thermal ALD of CoSi2 on Si-terminated CoSi2(111) using Co(acac)3 followed by SiH2I2, doses: 10 Pa for 2 s then 100 Pa for 10 s, with 5 s purges, acac: acetylacetonate
functional: a mean-field microkinetic model on rev-vdW-DF2 (worse than guessing on published processes)
remark: this model missed its lab check; growth from the precursor alone may be false; the model has no sink for the precursor's carbon, so any that stays limits growth; no growth of CoSi2, with solid SiO2 favoured; that may be false, as this functional puts deposition too far uphill
net Co growth per cycle (100 °C): 0.00 atoms/nm²
net Si growth per cycle (100 °C): 0.00 atoms/nm²

thermal ALD of CoSi on Co/Si-terminated CoSi(100) using Co(CH2CHCH2)(CO)3, Si2Cl6 and H2 in sequence, doses: 10 Pa for 2 s then 100 Pa for 10 s then 100 Pa for 10 s, with 5 s purges
functional: a mean-field microkinetic model on optB88-vdW//rev-vdW-DF2 (worse than guessing on published processes)
remark: this model missed its lab check; growth from the precursor alone may be false; the model has no sink for the precursor's carbon, so any that stays limits growth; self-limited growth, off the film's composition, with solid C favoured; not yet steady
net Co growth per cycle (100 °C): 0.56 atoms/nm²
net Si growth per cycle (100 °C): 0.00 atoms/nm²